Calculated properties

## clean Ir(111), reacted MgCp2 (split into C5H5Mg (on Ir) and C5H5 (on Ir)), adsorption density 0.98 nm⁻²
r2SCAN on r2SCAN+rVV10 geometries results
remark: other products may be lower
Φ_(surface+adsorbate): 4.67 eV

## clean Al(111), reacted W(CO)6 (split into C6O5W (on Al) and O (on Al)), adsorption density 0.91 nm⁻²
r2SCAN on r2SCAN+rVV10 geometries results
remark: other products may be lower
Φ_(surface+adsorbate): 5.00 eV